First-principles data

Formula  Symmetry  Theory  Mean atomic volume [Å3/atom]
strontium triarsenide  C2/m, monoclinic  r2SCAN+rVV10  25.0
GaAl₄N₅ (gallium aluminum nitride)  P3m1, trigonal  r2SCAN  10.6